DFT results

Calculations on an ultrathin sheet of ordered GeS0.5Se0.5 (ε_biax = +4% in plane) with r2SCAN+rVV10 yield a CBM depth below vacuum of 3.6 eV.
Calculations on a sheet of GeSe with DFT (r2SCAN) yield a CBM depth below vacuum of 3.3 eV.
With DFT (PBE), we obtain for an ultrathin sheet of ordered PtS0.5Se1.5 (remark: doubtful) a CBM depth below vacuum of 4.2 eV.
With HSE03, we obtain for an ultrathin sheet of ZnSnPCl (remark: doubtful) a CBM depth below vacuum of 4.3 eV.
With DFT (PBE), we obtain for an ultrathin sheet of Al2S2Se a CBM depth below vacuum of 3.5 eV.
With HSEsol, we obtain for an ultrathin sheet of HfSSe (ε_biax = +1.5% in plane) (remark: doubtful) a CBM depth below vacuum of 4.7 eV.
Calculations on an ultrathin sheet of ordered Mg0.5Cd0.5Cl2 with DFT (r2SCAN) yield a CBM depth below vacuum of 3.4 eV.
With DFT (PBE), we obtain for an ultrathin sheet of ordered W0.5Mo0.5S2 (uniaxial strain of +1.5% in the sheet plane, transverse to the shortest primitive vector) a CBM depth below vacuum of 4.2 eV.